{"formula": "Zn4Se3Te", "sg": "I-42m", "xc": "vdW-DF3-opt1", "energy of formation [eV per atom]": -0.59}